DFT results

a-InGaZnO4 obtained at a quenching rate of 3 K ps⁻¹, Zn atom (bonded to 3 O; to 4 O without the defect; 2.89 Å from the defect) at interstitial H (charge -1; as a hydroxyl; nearest metals Zn at 2.3 Å, Zn at 2.6 Å, Zn at 2.6 Å, In at 2.7 Å and Zn at 2.9 Å) / r²SCAN (remark: not checked against measurements; a learned potential made the glass; metals trap two of the electrons, and in HSE06 such forms are almost never as stable as charge +1; includes a lasting rearrangement of the glass; without the cell's charged background, about 0.2 eV higher per unit of positive charge; with the core hole its sign may differ) / initial-state Zn 1s binding-energy shift (relative to its element's mean in the defect-free film): 0.71 eV / initial-state Zn 1s binding-energy shift (relative to the same atom without the defect): 0.48 eV
one Zn atom on free-standing graphene with a four-atom hole (one C and its three neighbours), where it lands / r2SCAN+rVV10 (remark: this method missed its lab check) / distance from the sheet's mid-plane: 2.89 Å